DFT results

crystal  symmetry  system  theory  remark  total magnetization of the cell [Bohr magnetons]  maximum spin magnetic moment on a single atom [Bohr magnetons]
chalcopyrite CdGeP₂  -  Si substitutional on P, 1 in 16  DFT-LDA  doubtful: the moment doesn't fit the electron count, so bands are partly filled on this k-mesh  0.893  0.405
NaYO2  C2/c  neutral Y vacancy (site 1 of 2), 32-atom cell  r2SCAN+rVV10  -  3  0.525
Li2O  Pnma  Pd substituting for Li (3-fold site), 12.5% Pd  DFT (PBEsol)  -  1  0.651
BaZrO₃  I4/mcm  C substitutional on O (6-fold site), 16.7% C  LMBJ  -  2  0.752
Na₂SrThTe₄  P2/m  Cl substitutional on Te (next to 3 Na, 1 Sr and 2 Th), 1 in 16  r2SCAN meta-GGA  -  1  0.262
Cd2Zn3O5  Imm2  Ag substituting for Cd, 1 in 6  AK13  -  1  0.284
Rb₂KNbO₄  I4̄2m  Ca substitutional on K, 1 in 4  r2SCAN meta-GGA  doubtful: the moment doesn't fit the electron count, so bands are partly filled on this k-mesh  0.778  0.074
SrGa₄O₇  C2/c  Ti substitutional on Ga (site 1 of 2), 1 in 8  DFT (PBEsol)  doubtful: the moment doesn't fit the electron count, so bands are partly filled on this k-mesh  0.612  0.408